Calculated properties

PBE+D3(BJ) predicts that GeS2 (I-42d) (+3% [110] uniaxial strain, lateral dimensions fixed) has a theoretical VBM–CBM gap of 2.54 eV. Experimentally, unstrained GeS2 (amorphous) has an optical gap of 3.2 eV (298 K, approximate). HSE06 gives Ag4HfSe2S2 (P-42_1m) a theoretical VBM–CBM gap of 2.07 eV.